URuSi [No. 62]
functional: DFT (r2SCAN)
formation energy from the elements: -0.7 eV per atom